- tetragonal Hf3Si2 (P4/mbm, No. 127), point defect Mo(Si), substituted fraction x = 1/12: mBEEF (remark: doubtful: it includes the strain energy of another functional's geometry) ΔE_sub 3.2 eV
- monoclinic HgGa2Se2Te2 (C2, No. 5), point defect Ar(i)⁰, 35 atoms/cell: HSE06 calculated widest gap in the density of states around EF 1.451 eV, calculated electronic gap between occupied and empty levels 1.451 eV